DFT results

According to r²SCAN, AlN (P63mc) with C on 6.25% of the Al sites (3.0×10²¹ cm⁻³) (periodic array of neutral dopants, at the undoped r2SCAN lattice, site symmetry m) (remark: not checked against measurements) has a mean nearest-neighbour distance of carbon of 1.829 angstrom, a smallest first-neighbour distance around carbon of 1.493 angstrom, a maximum C–ligand bond length of 2.819 angstrom, a C off-center displacement of 0.35 angstrom, a net magnetisation per impurity atom of 1 μB and an average distance from the original host atom to its nearest neighbors before substitution of 1.891 angstrom.